Formula	Space group	Case	Theory	Remark	Change in relaxed work of separation per N atom (bulk-to-surface segregation energy, negative if embrittling) [eV]	Relative change in relaxed cleavage energy compared with the pristine crystal [%]
Si	Fd3̄m	decohesion at a (111) layer of interstitial nitrogen atoms, 1.95 N atoms/nm² (1 per 4 primitive surface cells), charge-neutral supercell, cleaved between atomic layers 2.36 Å apart	r2SCAN+rVV10 on r2SCAN geometries	not checked against measurements; may depend on the slab's thickness; less certain, as the guest may lift the face's reconstruction	-2.14	-20.3